First-principles data

At the r²SCAN+rVV10 level, a Si atom (in F3Si; bonded to 3 F, and to Si of the surface) of reacted SiF4 (split into F3Si (on Si) and F (on Si)) on bare NiSi(010), in the setting Pnma, whose b is the shortest axis (coverage 0.89 per nm²) (remark: the thin slab distorts; the surface is metastable, as it has a lower form; other products may be lower) shows a minimum Si–F bond length of 1.58 Å, a longest Si-F bond distance of 1.59 Å, a distance from Si to the surface Si atom it is bonded to of 2.33 Å and a height relative to the topmost heavy atom of the surface before adsorption of 2.2 Å.